Crystal	System	Functional	Remark	net number of Ir atoms deposited per unit area per cycle at 200 °C [atoms/nm²]
three-step thermal ALD of Ir on the Ir(111) surface with sequential IrCl3, CH3CH2I and H2 exposures	doses: 10 Pa for 2 s then 100 Pa for 10 s then 100 Pa for 10 s, with 5 s purges	a mean-field microkinetic model on RPBE//rev-vdW-DF2 (worse than guessing on published processes)	this model missed its lab check; self-limited growth	0.63